InGaZnO₄:V (R3m, 11.1% substitution on the Zn site, [V] = 1.4×10²¹ cm⁻³), layered Ga/Zn ordering, periodically repeated neutral impurities, r2SCAN lattice of the pure host crystal, spin-orbit coupling not included / LAK on r2SCAN geometries (remark: not checked against measurements) / mean energy of the second-lowest majority-spin V d level in the conduction band (above the valence band edge): 5.63 eV / bottom of the second-lowest majority-spin V d level in the conduction band (above the valence band edge): 5.33 eV / top of the second-lowest majority-spin V d level in the conduction band (above the valence band edge): 5.77 eV / filling of the second-lowest majority-spin V d level in the conduction band: 0.0 % / share on V of the second-lowest majority-spin V d level in the conduction band: 45 %
InGaZnO₄:V (R3m, 11.1% substitution on the In site, [V] = 1.4×10²¹ cm⁻³), ordered uncharged dopants of point symmetry m, crystal with separate gallium and zinc layers, r2SCAN-optimized lattice of the undoped material, spin-orbit effects ignored / HSE06 on r2SCAN geometries (remark: not checked against measurements; another form is close in energy, and other methods may prefer it; the relaxation didn't fully converge) / mean energy of the second-lowest majority-spin V d level in the conduction band (above the valence band edge): 6.40 eV / bottom of the second-lowest majority-spin V d level in the conduction band (above the valence band edge): 6.03 eV / top of the second-lowest majority-spin V d level in the conduction band (above the valence band edge): 7.04 eV / filling of the second-lowest majority-spin V d level in the conduction band: 0.0 % / share on V of the second-lowest majority-spin V d level in the conduction band: 57 %